Relaxed structures from a DFT study of O2 adsorbed on Ru(0001) precovered with 1.9 (MeCp) per nm²

They can include metastable forms and reference structures, such as a clean host or a free molecule. Learned potentials proposed many of the starting structures, and made any amorphous part.

A slab (C18H21O2Ru100), relaxed in rev-vdW-DF2 with the first 50 atoms held:
141
Lattice="13.5531 0 0 -6.7765 11.7373 0 0 0 25" pbc="T T F"
Ru 0 1.565 6
Ru 2.711 1.565 6
Ru 5.421 1.565 6
Ru 8.132 1.565 6
Ru 10.842 1.565 6
Ru -1.355 3.912 6
Ru 1.355 3.912 6
Ru 4.066 3.912 6
Ru 6.777 3.912 6
Ru 9.487 3.912 6
Ru -2.711 6.26 6
Ru 0 6.26 6
Ru 2.711 6.26 6
Ru 5.421 6.26 6
Ru 8.132 6.26 6
Ru -4.066 8.607 6
Ru -1.355 8.607 6
Ru 1.355 8.607 6
Ru 4.066 8.607 6
Ru 6.776 8.607 6
Ru -5.421 10.955 6
Ru -2.711 10.955 6
Ru 0 10.955 6
Ru 2.711 10.955 6
Ru 5.421 10.955 6
Ru 1.355 0.782 8.138
Ru 4.066 0.782 8.138
Ru 6.777 0.782 8.138
Ru 9.487 0.782 8.138
Ru 12.198 0.782 8.138
Ru 0 3.13 8.138
Ru 2.711 3.13 8.138
Ru 5.421 3.13 8.138
Ru 8.132 3.13 8.138
Ru 10.843 3.13 8.138
Ru -1.355 5.477 8.138
Ru 1.355 5.477 8.138
Ru 4.066 5.477 8.138
Ru 6.777 5.477 8.138
Ru 9.487 5.477 8.138
Ru -2.711 7.825 8.138
Ru 0 7.825 8.138
Ru 2.711 7.825 8.138
Ru 5.421 7.825 8.138
Ru 8.132 7.825 8.138
Ru -4.066 10.172 8.138
Ru -1.355 10.172 8.138
Ru 1.355 10.172 8.138
Ru 4.066 10.172 8.138
Ru 6.777 10.172 8.138
Ru -0.011 1.569 10.257
Ru 2.71 1.562 10.261
Ru 5.43 1.568 10.253
Ru 8.132 1.575 10.286
Ru 10.845 1.572 10.267
Ru -1.357 3.917 10.278
Ru 1.356 3.907 10.28
Ru 4.065 3.907 10.285
Ru 6.772 3.919 10.281
Ru 9.486 3.907 10.255
Ru -2.709 6.259 10.275
Ru 0.01 6.264 10.281
Ru 2.707 6.262 10.265
Ru 5.421 6.272 10.293
Ru 8.122 6.259 10.261
Ru -4.067 8.611 10.28
Ru -1.347 8.615 10.271
Ru 1.34 8.599 10.267
Ru 4.068 8.604 10.259
Ru 6.776 8.61 10.273
Ru -5.419 10.961 10.285
Ru -2.704 10.96 10.276
Ru -0.018 10.962 10.284
Ru 2.717 10.953 10.284
Ru 5.425 10.955 10.264
Ru 6.797 0.772 12.33
Ru 9.483 0.77 12.312
Ru 12.197 0.785 12.318
Ru -0.02 3.122 12.327
Ru 5.445 3.129 12.332
Ru -1.309 5.455 12.327
Ru 1.335 5.48 12.33
Ru 4.082 5.456 12.319
Ru 6.737 5.481 12.338
Ru 9.48 5.51 12.345
Ru -2.743 7.831 12.306
Ru 8.132 7.843 12.327
Ru -4.086 10.139 12.315
Ru 1.36 10.213 12.318
Ru 6.81 10.17 12.328
Ru 1.34 0.776 12.412
Ru 4.077 0.785 12.403
Ru 2.712 3.142 12.352
Ru 8.132 3.114 12.403
Ru 10.851 3.119 12.417
Ru -0.024 7.826 12.417
Ru 2.703 7.808 12.384
Ru 5.415 7.82 12.428
Ru -1.321 10.154 12.413
Ru 4.075 10.194 12.351
O -0.581 8.216 14.272
O -1.19 9.543 14.28
C 8.352 4.469 14.445
C 2.807 9.046 14.436
C 3.465 0.541 14.521
C 1.985 0.553 14.523
C 1.564 1.931 14.472
C 3.903 1.91 14.473
C 2.741 2.817 14.484
C 10.211 3.033 14.539
C 8.731 3.075 14.525
C 10.684 4.391 14.463
C 9.545 5.321 14.477
C 4.693 7.639 14.54
C 3.213 7.667 14.518
C 5.148 9.006 14.487
C 3.992 9.918 14.477
H 4.886 2.237 14.828
H 0.592 2.276 14.838
H -1.876 4.705 14.801
H 7.373 4.84 14.77
H 1.815 9.385 14.757
H 6.127 9.325 14.854
H 10.771 2.237 15.028
H 8.12 2.325 15.031
H 5.258 6.844 15.027
H 2.595 6.899 14.983
H -5.379 11.501 14.995
H -2.725 11.466 14.957
H 9.876 0.037 15.123
H 11.661 0.043 15.121
H -3.047 7.167 15.094
H 8.726 7.238 15.07
H 1.858 4.674 15.159
H 3.643 4.663 15.16
C 9.589 6.588 15.295
C 3.994 11.162 15.328
C 2.747 4.05 15.354
H 2.746 3.776 16.427
H 9.57 6.351 16.376
H 3.993 10.905 16.404

A slab (C18H21O2Ru100), relaxed in rev-vdW-DF2 with the first 50 atoms held:
141
Lattice="13.5531 0 0 -6.7765 11.7373 0 0 0 25" pbc="T T F"
Ru 0 1.565 6
Ru 2.711 1.565 6
Ru 5.421 1.565 6
Ru 8.132 1.565 6
Ru 10.842 1.565 6
Ru -1.355 3.912 6
Ru 1.355 3.912 6
Ru 4.066 3.912 6
Ru 6.777 3.912 6
Ru 9.487 3.912 6
Ru -2.711 6.26 6
Ru 0 6.26 6
Ru 2.711 6.26 6
Ru 5.421 6.26 6
Ru 8.132 6.26 6
Ru -4.066 8.607 6
Ru -1.355 8.607 6
Ru 1.355 8.607 6
Ru 4.066 8.607 6
Ru 6.776 8.607 6
Ru -5.421 10.955 6
Ru -2.711 10.955 6
Ru 0 10.955 6
Ru 2.711 10.955 6
Ru 5.421 10.955 6
Ru 1.355 0.782 8.138
Ru 4.066 0.782 8.138
Ru 6.777 0.782 8.138
Ru 9.487 0.782 8.138
Ru 12.198 0.782 8.138
Ru 0 3.13 8.138
Ru 2.711 3.13 8.138
Ru 5.421 3.13 8.138
Ru 8.132 3.13 8.138
Ru 10.843 3.13 8.138
Ru -1.355 5.477 8.138
Ru 1.355 5.477 8.138
Ru 4.066 5.477 8.138
Ru 6.777 5.477 8.138
Ru 9.487 5.477 8.138
Ru -2.711 7.825 8.138
Ru 0 7.825 8.138
Ru 2.711 7.825 8.138
Ru 5.421 7.825 8.138
Ru 8.132 7.825 8.138
Ru -4.066 10.172 8.138
Ru -1.355 10.172 8.138
Ru 1.355 10.172 8.138
Ru 4.066 10.172 8.138
Ru 6.777 10.172 8.138
Ru 0.003 1.557 10.273
Ru 2.704 1.561 10.257
Ru 5.423 1.567 10.258
Ru 8.138 1.557 10.268
Ru 10.842 1.56 10.267
Ru -1.367 3.916 10.271
Ru 1.365 3.907 10.271
Ru 4.072 3.912 10.275
Ru 6.783 3.91 10.278
Ru 9.496 3.923 10.268
Ru -2.714 6.267 10.27
Ru 0.005 6.261 10.277
Ru 2.718 6.261 10.262
Ru 5.429 6.258 10.284
Ru 8.131 6.264 10.264
Ru -4.072 8.601 10.268
Ru -1.36 8.599 10.284
Ru 1.363 8.608 10.263
Ru 4.075 8.615 10.262
Ru 6.765 8.599 10.287
Ru -5.417 10.947 10.274
Ru -2.719 10.949 10.27
Ru 0.003 10.949 10.271
Ru 2.707 10.957 10.274
Ru 5.419 10.953 10.271
Ru 6.783 0.749 12.313
Ru 4.1 0.757 12.346
Ru 9.48 0.769 12.334
Ru 12.214 0.785 12.324
Ru -0.026 3.202 12.338
Ru 5.438 3.151 12.318
Ru 4.061 5.45 12.327
Ru 6.783 5.482 12.319
Ru 2.687 7.814 12.328
Ru 8.165 7.839 12.327
Ru -4.069 10.113 12.337
Ru -1.329 10.194 12.318
Ru 1.309 10.197 12.324
Ru 6.791 10.18 12.319
Ru 1.342 0.784 12.4
Ru 2.737 3.101 12.395
Ru 8.117 3.111 12.375
Ru 10.831 3.12 12.369
Ru 1.357 5.417 12.375
Ru 9.449 5.464 12.433
Ru -2.688 7.818 12.403
Ru 5.423 7.825 12.412
Ru -0.05 7.875 12.396
Ru 4.067 10.188 12.407
Ru -1.267 5.512 12.486
O 0.103 4.656 13.776
O -1.361 7.149 13.765
C 9.228 2.643 14.428
C 2.584 0.305 14.465
C 3.933 0.877 14.483
C 1.601 1.356 14.526
C 3.734 2.334 14.463
C 2.331 2.64 14.525
C 10.504 3.367 14.501
C 8.123 3.57 14.502
C 10.133 4.803 14.531
C 8.705 4.927 14.544
H 3.889 5.265 14.492
C 2.936 8.046 14.463
C 3.153 9.498 14.467
C 4.565 9.761 14.537
C 4.258 7.426 14.562
C 5.256 8.453 14.574
H 9.147 1.598 14.754
H 4.52 3.021 14.795
H 2.384 10.201 14.799
H -4.385 11.013 14.788
H 1.909 3.555 14.944
H -2.744 5.567 14.919
H 0.626 1.238 14.999
H 7.167 3.324 14.967
H 8.181 5.786 14.965
H 2.069 7.599 14.958
H 6.24 8.321 15.027
H 4.993 10.658 14.985
H 6.011 0.703 15.077
C 4.429 6.04 15.099
H -1.665 10.91 15.117
H 11.783 1.775 15.207
H 5.485 5.747 15.171
C 5.029 0.255 15.311
H -1.029 3.4 15.289
C 11.587 2.841 15.415
H 3.957 5.967 16.097
H 4.83 0.398 16.39
H 11.266 2.93 16.47

A slab (C18H21O2Ru100, net moment 1.8 μB), relaxed in rev-vdW-DF2 with the first 50 atoms held:
141
Lattice="13.5531 0 0 -6.7765 11.7373 0 0 0 25" pbc="T T F"
Ru 0 1.565 6
Ru 2.711 1.565 6
Ru 5.421 1.565 6
Ru 8.132 1.565 6
Ru 10.842 1.565 6
Ru -1.355 3.912 6
Ru 1.355 3.912 6
Ru 4.066 3.912 6
Ru 6.777 3.912 6
Ru 9.487 3.912 6
Ru -2.711 6.26 6
Ru 0 6.26 6
Ru 2.711 6.26 6
Ru 5.421 6.26 6
Ru 8.132 6.26 6
Ru -4.066 8.607 6
Ru -1.355 8.607 6
Ru 1.355 8.607 6
Ru 4.066 8.607 6
Ru 6.776 8.607 6
Ru -5.421 10.955 6
Ru -2.711 10.955 6
Ru 0 10.955 6
Ru 2.711 10.955 6
Ru 5.421 10.955 6
Ru 1.355 0.782 8.138
Ru 4.066 0.782 8.138
Ru 6.777 0.782 8.138
Ru 9.487 0.782 8.138
Ru 12.198 0.782 8.138
Ru 0 3.13 8.138
Ru 2.711 3.13 8.138
Ru 5.421 3.13 8.138
Ru 8.132 3.13 8.138
Ru 10.843 3.13 8.138
Ru -1.355 5.477 8.138
Ru 1.355 5.477 8.138
Ru 4.066 5.477 8.138
Ru 6.777 5.477 8.138
Ru 9.487 5.477 8.138
Ru -2.711 7.825 8.138
Ru 0 7.825 8.138
Ru 2.711 7.825 8.138
Ru 5.421 7.825 8.138
Ru 8.132 7.825 8.138
Ru -4.066 10.172 8.138
Ru -1.355 10.172 8.138
Ru 1.355 10.172 8.138
Ru 4.066 10.172 8.138
Ru 6.777 10.172 8.138
Ru 10.845 1.561 10.241
Ru 0.005 1.565 10.275
Ru 2.715 1.565 10.269
Ru 5.417 1.571 10.261
Ru 8.135 1.57 10.27
Ru -1.362 3.918 10.281
Ru 1.365 3.912 10.261
Ru 4.063 3.906 10.269
Ru 6.775 3.912 10.28
Ru 9.477 3.912 10.27
Ru -2.718 6.269 10.292
Ru -0.005 6.272 10.277
Ru 2.707 6.256 10.269
Ru 5.419 6.261 10.284
Ru 8.126 6.265 10.267
Ru -4.074 8.614 10.26
Ru -1.358 8.61 10.258
Ru 1.357 8.611 10.265
Ru 4.07 8.607 10.282
Ru 6.776 8.606 10.273
Ru -2.712 10.947 10.276
Ru 5.418 10.948 10.274
Ru -5.422 10.954 10.291
Ru 0.004 10.956 10.275
Ru 2.712 10.954 10.288
Ru 1.368 0.744 12.326
Ru 12.217 0.744 12.323
Ru 4.079 0.795 12.323
Ru 6.75 0.815 12.316
Ru 0.003 3.112 12.341
Ru 5.409 3.123 12.324
Ru -1.382 5.479 12.318
Ru 4.098 5.493 12.319
Ru 6.754 5.494 12.329
Ru 9.467 5.506 12.324
Ru 2.738 7.829 12.329
Ru 5.422 7.828 12.342
Ru 8.109 7.816 12.332
Ru 4.072 10.134 12.339
Ru -4.113 10.177 12.339
Ru 1.393 10.155 12.338
Ru 6.767 10.171 12.342
Ru 9.482 0.767 12.378
Ru 8.106 3.148 12.449
Ru 10.82 3.13 12.353
Ru 1.388 5.473 12.365
Ru -2.718 7.823 12.417
Ru -0.004 7.823 12.382
Ru -1.357 10.21 12.358
Ru 2.723 3.119 12.453
C 10.391 1.609 14.424
C 0.298 4.489 14.399
C -0.266 9.272 14.428
C 9.037 1.096 14.485
C 8.142 2.272 14.545
C 1.797 2.695 14.54
C 0.368 3.04 14.462
C 10.361 3.071 14.468
C 1.64 5.04 14.484
C -2.023 7.712 14.526
C -0.548 7.85 14.49
C -2.587 9.037 14.482
C -1.506 10.037 14.495
C 8.937 3.466 14.569
C 2.579 3.897 14.595
H 11.257 1.021 14.745
H -0.597 5.045 14.697
H 0.695 9.695 14.746
H -3.59 9.274 14.848
H 2.143 1.741 14.944
H 9.039 5.624 14.864
H 4.252 0.133 15.036
H 8.797 0.153 14.98
H 7.143 2.231 14.985
H -0.392 2.439 14.964
H 11.116 3.63 15.03
H 1.856 5.978 15.003
H -2.513 6.879 15.031
H 0.102 7.172 15.045
H 4.446 4.909 15.05
H 6.025 0.211 15.162
H 4.5 3.14 15.248
H 7.452 4.907 15.215
C 8.536 4.73 15.28
C -1.623 11.295 15.315
C 3.863 4.029 15.37
H 8.827 4.663 16.345
H 3.633 4.15 16.446
H -1.69 11.052 16.392
O -1.925 5.299 16.89
O -0.826 5.704 17.32
